Computed values

Formula; Symmetry; Method; Modulus of rigidity [GPa]; Modulus of elasticity [GPa]
LiTi3S6; #164; r2SCAN+rVV10; 35; 85
NiZn10Si9P20; #82; DFT (r2SCAN); 48; 124
Ti4Ge3N8; R-3m; DFT (r2SCAN); 86.6; 209
Ti25Pd27Sn26; #146; DFT (r2SCAN); 45; 122
LaWO4Cl; #14; DFT (r2SCAN); 34; 88
LuScP2; #123; DFT (r2SCAN); 71; 171
RbTi5N6; #164; DFT (r2SCAN); 129; 321
La2Si3; #63; DFT (r2SCAN); 46; 115
Sc2CI2; #164; r2SCAN+D4; 24; 60
Sc3Hf6Ti3AsTe23; #157; DFT (r2SCAN); 14; 35
sodium silicide; #15; r2SCAN+rVV10; 13; 32
LuRh; #221; DFT (r2SCAN); 53; 140